{"compound": "Zn16Se15I", "space_group": "Cm, #8", "system": "(041) facet", "method": "DFT (r2SCAN)", "specific surface energy [J/m^2]": 0.30}